| Compound | Case | Functional | Remark | Result |
|---|---|---|---|---|
| the reaction O2* → 2 O* on Ru(10-15) precovered with 8.9 O per nm² | 1.35 nm² cell | r²SCAN+rVV10//rev-vdW-DF2 | the same calculation in rev-vdW-DF2 missed its lab check on clean surfaces' barriers; the layer rearranges into a higher form than its reference, and a lower one may exist; the search may have missed a lower arrangement of the layer | barrier height from the adsorbed reactant to the transition state 0.48 eV; reverse reaction barrier with respect to separately adsorbed products 2.62 eV; transition-state destabilisation relative to the clean surface, both energies referenced to the gas (positive = less stable) 1.48 eV |
| surface reaction CH3CCH_ads → CH2CCH_ads + H_ads on single-crystal Rh(211) | - | RPBE//rev-vdW-DF2 | - | barrier height from the adsorbed reactant to the transition state 0.67 eV; transition-state level on the energy profile, with the gas-phase reactant as zero -1.26 eV |